[SCAN] Ba2Ca4P2SbAs (space group I4mm): hole eff. mass (directional harmonic avg.) = 1.787 mₑ, mixing enthalpy with respect to P4mm BaCa2PSb and P4mm BaCa2PAs = 1.399 meV per atom
[rSCAN] RbZnP (space group P4/nmm): theoretical lowest direct band-gap energy E_dir = 0.491 eV
[SevenNet-0 (machine-learned potential)] YCu4Zn2 (space group I4/mmm, no. 139): bulk modulus B0 = 104 GPa
[LDA] ZnCdAt4 (space group P2221): volume per atom = 39.6 Å³/atom
[HSE06] NaRhSe2 (space group R3m, no. 160), lattice fixed to that of AgRhSe2: theoretical lowest direct band-gap energy E_dir = 2.001 eV
[PBEsol] HgGeF6 (space group R-3): volume per atom = 13.8 Å³/atom
[r2SCAN] Ti3Pt (space group Pm-3n, no. 223), -2% isotropic strain within the (111) plane: lattice constant a = 4.993 Å, ρ = 9.047 g/cm^3, average nearest-neighbor distance = 2.560 Å, shortest Pt–neighbor distance in the first coordination shell = 2.749 Å, maximum distance from Pt to its first-shell neighbors = 2.833 Å, lattice strain perpendicular to the (111) planes = 2.195 %; vs measured: unstrained Ti3Pt (A15, Pm-3n): a = 5.031 Å
[HSE06+D3(BJ)] ordered In0.5Ga0.5Se (space group Cm, no. 8): theoretical electronic band gap = 1.46 eV